DFT results

According to DFT (PBEsol), Co₄MnTiGe₂ (I4₁/amd) has an electron-phonon resistivity at 300 K along the direction of highest conductivity of 39.90 uOhm cm, a mean spin polarisation of the phonon-limited current of 100 %, a magnitude of the average transport spin polarization (electron–phonon scattering only) of 100 % and a maximum spin polarization of the phonon-limited current over all directions of 100 %.
According to phonons at Γ and the response to a field (r2SCAN+rVV10), ScBiGe₂Te₆ (R3) (temperature: 600, bands: hse06, carriers: electrons, doping: 19) has a low-frequency dielectric constant used as input to AMSET of 18.3 and an effective POP energy of 16 meV.
At the HSE06 hybrid DFT level, Se₁₆S₂ (P-1) shows a calculated lowest direct bandgap of 2.55 eV.
At the r2SCAN meta-GGA level, Nb₂Si₃As (P4mm) shows a density of 6.03 g cm⁻³, a decomposition energy (negative if stable) of 58 meV atom⁻¹, a cohesive energy per atom of 5.48 eV per atom and an electronic density of states at the Fermi level N(EF) of 0.24 per eV per atom.
At the r2SCAN, for the best-conducting or the mean polarisation level, Ru₇LiN (Imm2) (wavelength: 633, thickness: 10) (remark: above a zero of ε1 at 1.22 eV that is too damped to count) shows an energy of the first plasmon for the polarisation of highest conductivity or averaged over polarisations of 10.79 eV.
At the r2SCAN meta-GGA level, NbTaNa₂O₄ (P-3m1) shows a modulus of rigidity (G) of 116 GPa and a modulus of elasticity of 282 GPa.
At the HSE06 hybrid DFT level, Au₃GdO₆ (P31m) (remark: the magnetic order is undecided) shows a net spin moment of 0.70 μB per atom.
According to r2SCAN+U, K₅CuO₄ (Cc) has a density of 2.50 g cm⁻³.
At the HSE06 hybrid DFT level, Ti₂BiAgO₆ (R3) shows a calculated lowest direct bandgap of 3.79 eV.
According to HSE06 hybrid DFT, TaLuO₄ (I4₁md) has a net spin moment of 0.00 μB per atom.
At the HSE06 hybrid DFT level, ordered Ga₀.₂₅Al₀.₇₅N (P3m1) shows an E_f of -1.27 eV per atom.
At the r2SCAN meta-GGA level, BeHfBC (P-3m1) shows an E_f of -0.70 eV per atom.
At the r2SCAN meta-GGA level, Al₃PtCo₂ (P-3m1) shows an average volume per atom of 12.6 Å3/atom.
According to HSE06 hybrid DFT, Cs5GeSb2As (Pnma) has an E_f of -0.44 eV per atom.
According to r2SCAN meta-GGA, Ti5Sb3 (P63/mcm) has an rms group velocity of electrons at the Fermi energy of 2.16 10⁵ m/s, an a-axis plasma energy ħω_p of 1.63 eV, an unscreened plasma frequency along b of 1.63 eV and a plasma frequency along the c axis of 2.88 eV.
At the rev-vdW-DF2 level, BiCa₅O₅ (P4/mmm) shows a density of 4.69 g cm⁻³, a decomposition energy (negative if stable) of 113 meV atom⁻¹ and an electronic density of states at the Fermi level N(EF) of 0.12 per eV per atom.
According to r2SCAN meta-GGA, Ba2TiTaO6 (Fm-3m) has a B0 of 173 GPa.
According to HSE06 hybrid DFT, ordered BeTe₀.₅Se₀.₅ (I-42d) has a calculated lowest direct bandgap of 2.93 eV and a calculated Eg (with SOC) of 2.72 eV.
According to DFT-LDA, NiSc₃C₄ (Immm) has a modulus of rigidity (G) of 138 GPa and a modulus of elasticity of 338 GPa.
According to r2SCAN meta-GGA, Ga₅Ta₁₀GeC₂ (Amm2) has an electron mean free path–resistivity product λρ_0 of 28.2 10⁻¹⁶ Ω m², a ρ0λ along the optimal transport axis of 21.1 10⁻¹⁶ Ω m², a worst-axis ρλ product of 34.7 10⁻¹⁶ Ω m² and a degree of current spin polarization (negative when minority-spin dominated) of 0.00 %.
At the r2SCAN meta-GGA level, GaSr₂BaO₄F (I4/mcm) shows an average volume per atom of 15.1 Å3/atom.
According to r2SCAN+U, Ti₂Cr₂O₇ (P-1) has a max. atomic moment of 2.37 μ_B, a magnetization of 0.00 T and a lowest energy among non-FM spin configurations, referenced to FM of -26 meV per magnetic atom.
According to HSE06 hybrid DFT, AlCuSi₂As₄ (I-4) has a calculated band gap Eg of 1.41 eV.
According to r2SCAN meta-GGA, a Ta₂YO₆(110) slab (Pmc2₁) has an E_surf of 1.15 J/m2.